Q: What does HSE06 + transition-state theory with a kT/h prefactor give for the oxygen vacancy near the interface between Al2O3 and In-terminated InP(001) (0.1 Å into the amorphous Al2O3 from interface 1, the upper cation-terminated (001) face of InP against Al2O3, total charge 0, reaction: the O vacancy + H2 → 2 H on its cations) (remark: one path at one site in one model; the products have a lower arrangement; not checked against measurements)?
A: The log10 of the zero-point-corrected reverse rate per second (at 125 °C) is -0.1 and the log10 of the zero-point-corrected reverse rate per second (at 400 °C) is 5.4.

Q: What does HSE06 + transition-state theory with a kT/h prefactor give for an O vacancy near the interface of a HfO2 and SiO2 bilayer on Si(110), HfO2 outermost (0.9 Å into the amorphous HfO2 from interface 2, the first interface of SiO2 with HfO2, total charge +1, reaction: H in the O vacancy → the vacancy + H on a nearby anion) (remark: one path at one site in one model; the products have a lower arrangement; not checked against measurements)?
A: The log10 of the zero-point-corrected reverse rate per second (at 125 °C) is -2.4 and the log10 of the zero-point-corrected reverse rate per second (at 400 °C) is 4.1.

Q: What does r²SCAN + transition-state theory with a kT/h prefactor give for a dangling bond of Ge3≡Ge• type near the Ge(001)/HfO2 interface (0.7 Å into the Ge from interface 2, the lower (001) face of Ge against HfO2, total charge 0, reaction: Ge-H + H′2 → Ge-H′ + HH′) (remark: one path at one site in one model; an end point may not be fully relaxed; more than one step, with one saddle converged; not checked against measurements)?
A: The log10 of the zero-point-corrected reverse rate per second (at 125 °C) is -2.2 and the log10 of the zero-point-corrected reverse rate per second (at 400 °C) is 4.2.

Task: estimate the r²SCAN + transition-state theory with a kT/h prefactor result for a Si dangling bond backed by three C near the nitrided SiO2/4H-SiC interface on the polar faces (0.7 Å into the 4H-SiC from interface 1, the Si face, (0001), of 4H-SiC against nitrided SiO2, total charge +1, reaction: Si-H → bare Si + H on a nearby anion) (remark: one path at one site in one model; the same calculation in HSE06 missed its lab check).
Answer: log10 of the zero-point-corrected reverse rate per second (at 125 °C) 4.9 and log10 of the zero-point-corrected reverse rate per second (at 400 °C) 8.4

Task: estimate the HISS + transition-state theory with a kT/h prefactor result for an O vacancy near the interface of amorphous La2O3 on amorphous HfO2 (1.2 Å into the amorphous La2O3 from interface 1, total charge +1, reaction: H in the O vacancy → the vacancy + H on a nearby anion) (remark: one path at one site in one model; an end point may not be fully relaxed; may include a change elsewhere in the stack; not checked against measurements).
Answer: log10 of the zero-point-corrected reverse rate per second (at 125 °C) 8.7 and log10 of the zero-point-corrected reverse rate per second (at 400 °C) 10.7

Task: estimate the RPBE + transition-state theory with a kT/h prefactor result for a Si DB (SiO2≡Si•) near the SiO2/strained Si0.75Ge0.25(110) interface (Si0.75Ge0.25 lattice-matched to Si) (1.4 Å into the amorphous SiO2 from interface 1, total charge 0, reaction: Si-F + H2O → Si-OH + HF) (remark: one path at one site in one model; an end point may not be fully relaxed; more than one step, with one saddle converged; not checked against measurements).
Answer: log10 of the zero-point-corrected reverse rate per second (at 125 °C) 2.0 and log10 of the zero-point-corrected reverse rate per second (at 400 °C) 6.7